{"compound": "ScCo4Zn", "space_group": "F-43m", "method": "HSE", "average DOS within approximately ±0.4 eV of the Fermi level [states/eV per atom]": 0.376, "spin polarization around the Fermi energy [%]": 2.94, "largest atomic spin magnetic moment [μ_B]": 1.935}
{"compound": "TiP-type zirconium monophosphide", "system": "Sc substituting for Zr (ScZr), Sc doping level: 25%", "method": "GGA-PBEsol", "average DOS within approximately ±0.4 eV of the Fermi level [states/eV per atom]": 0.343}
{"compound": "ScZrSi", "space_group": "#129", "system": "neutral missing Si atom (VSi), supercell size: 24 atoms", "method": "HSE03", "average DOS within approximately ±0.4 eV of the Fermi level [states/eV per atom]": 0.660}
{"compound": "AuIn2", "space_group": "Fm-3m", "system": "Ru substituting for In, 12.5% Ru", "method": "r2SCAN+rVV10", "average DOS within approximately ±0.4 eV of the Fermi level [states/eV per atom]": 0.465, "spin polarization around the Fermi energy [%]": -16.41, "largest atomic spin magnetic moment [μ_B]": 1.915}
{"compound": "Pt2B", "space_group": "#194", "system": "Cd substituting for Pt (CdPt), 1 of 16 replaced", "method": "r2SCAN+SOC", "average DOS within approximately ±0.4 eV of the Fermi level [states/eV per atom]": 0.411}
{"compound": "alpha-Sn", "space_group": "Fd-3m", "method": "r²SCAN", "average DOS within approximately ±0.4 eV of the Fermi level [states/eV per atom]": 0.060}
{"compound": "LaY3Zn3Ga", "space_group": "#160", "method": "r2SCAN-L", "average DOS within approximately ±0.4 eV of the Fermi level [states/eV per atom]": 0.823}
{"compound": "AgSbSe3", "space_group": "#12", "system": "neutral missing Sb atom (VSb), supercell size: 30 atoms", "method": "vdW-DF2", "average DOS within approximately ±0.4 eV of the Fermi level [states/eV per atom]": 0.497}
{"compound": "RuRhCo", "space_group": "P3m1", "system": "Pd substituting for Rh, 1 in 9", "method": "r²SCAN", "average DOS within approximately ±0.4 eV of the Fermi level [states/eV per atom]": 1.128, "spin polarization around the Fermi energy [%]": -14.32, "largest atomic spin magnetic moment [μ_B]": 1.996}
{"compound": "RuCo2Ni3Al6", "space_group": "#107", "system": "neutral missing Ni atom (VNi) (site 2 of 3), supercell size: 24 atoms", "method": "rev-vdW-DF2", "average DOS within approximately ±0.4 eV of the Fermi level [states/eV per atom]": 0.546, "total magnetization of the cell [μ_B]": 0.013, "largest atomic spin magnetic moment [μ_B]": 0.009}
{"compound": "ZrPdNiSn", "space_group": "#216", "system": "neutral Ni-on-Sn antisite (NiSn), supercell size: 32 atoms", "method": "r²SCAN", "average DOS within approximately ±0.4 eV of the Fermi level [states/eV per atom]": 0.529}
{"compound": "CrPt6In", "space_group": "P4/mmm", "system": "Nb substituting for Cr, 1 in 4", "method": "r²SCAN", "average DOS within approximately ±0.4 eV of the Fermi level [states/eV per atom]": 0.757, "spin polarization around the Fermi energy [%]": 31.24, "total magnetization of the cell [μ_B]": 9.529, "largest atomic spin magnetic moment [μ_B]": 3.199}
{"compound": "Nb3Mo3SnGe", "space_group": "R3", "system": "In substituting for Sn, 1 in 4", "method": "HSE", "average DOS within approximately ±0.4 eV of the Fermi level [states/eV per atom]": 0.332}
{"compound": "SrPuO4", "space_group": "#166", "system": "Ta substituting for Pu (TaPu), Ta doping level: 25%", "method": "PBEsol+U", "remark": "doubtful", "average DOS within approximately ±0.4 eV of the Fermi level [states/eV per atom]": 0.213, "spin polarization around the Fermi energy [%]": 58.64}
{"compound": "Ca2PdAu", "space_group": "#123", "system": "neutral missing Au atom (VAu), supercell size: 32 atoms", "method": "HSE", "average DOS within approximately ±0.4 eV of the Fermi level [states/eV per atom]": 0.377}
{"compound": "TaNb5B8", "space_group": "C2", "method": "r2SCAN+rVV10", "average DOS within approximately ±0.4 eV of the Fermi level [states/eV per atom]": 0.281}